[DFT (r2SCAN)] low-density amorphous structure of InGaZnO4 at 4.75 grams per cubic centimetre, Zn atom (bonded to 4 O; 3.96 Å from the defect) at an O vacancy holding one H (charge +1; as H on metal; the missing O was bonded to 2 In and 1 Zn; nearest metals In at 1.7 Å, In at 2.4 Å, Ga at 3.1 Å, Zn at 3.3 Å and In at 3.6 Å) (remark: not checked against measurements; a learned potential made the glass; without the cell's charged background, about 0.2 eV higher per unit of positive charge; with the core hole its sign may differ): Zn 1s binding energy shift without final-state effects, relative to the Zn average in the defect-free film = 0.09 eV, change in the atom's initial-state Zn 1s binding energy on introducing the defect = 0.07 eV